Computed values

one-shot HSE06 on r²SCAN+rVV10 orbitals and geometries gives a vacuum-separated ZrO2 (111) slab containing 5 cation planes and constructed from the non-centrosymmetric orthorhombic structure (space group Pca2_1) (polar axis: c, substitution: 3 O → 2 N, substitutions per face per cell: 1, cell area: 46 Å²) (remark: not checked against measurements; it may have no barrier to the lower form; only metastable; the k-mesh can miss a band edge) an EA (bulk band edge, positive polar face) of 2.34 eV and an electron affinity (EA) based on the bulk conduction band edge, on the face with negative polarisation charge of 2.17 eV.